Simulation summary

Q: What does HSE06 give for Ni₂Rh₇ in P3̄1m, trigonal?
A: The E_f is -0.06 eV/atom.